Calculated properties

BaCaRuAlO6 (F-43m) / DFT (LDA) (remark: not the ground state) / average DOS within approximately ±0.2 eV of the Fermi level 0.563 states/eV per atom / spin polarization ratio near the Fermi energy -0.82 % / maximum atom-resolved spin moment 0.739 Bohr magnetons